{"formula": "NbRhSi", "sg": "#216", "xc": "WC", "remark": "doubtful: it includes the strain energy of another functional's geometry", "heat of formation [eV per atom]": -0.66}
{"formula": "Au2HgGeS2Te2", "sg": "#42", "xc": "HSE06", "computed direct gap E_g,dir [eV]": 0.357}